According to r²SCAN, AcBO$_3$ [Pnma, orthorhombic] has a bulk modulus B$_0$ of 104 GPa.

At the r2SCAN+rVV10 level, UB$_6$O$_{12}$ [R$\bar{3}$, rhombohedral] shows a bulk modulus B$_0$ of 50 GPa.

At the r²SCAN level, Co$_2$Ni [P$\bar{3}$m1, trigonal] shows a bulk modulus B$_0$ of 219 GPa.

According to r2SCAN+rVV10, Mg$_5$SeS$_4$ [R$\bar{3}$m, rhombohedral] has a bulk modulus B$_0$ of 78 GPa.

According to r²SCAN, BiMgZnVO$_6$ [P2$_1$/m, monoclinic] has a bulk modulus B$_0$ of 91 GPa.

According to r²SCAN, TiFeCo$_2$ [P4/mmm, tetragonal] has a bulk modulus B$_0$ of 181 GPa.

At the r²SCAN level, YPd$_4$AgHg [I$\bar{4}$m2, tetragonal] shows a bulk modulus B$_0$ of 129 GPa.

According to r²SCAN, Zn$_5$Te$_4$Se [I$\bar{4}$, tetragonal] has a bulk modulus B$_0$ of 52 GPa.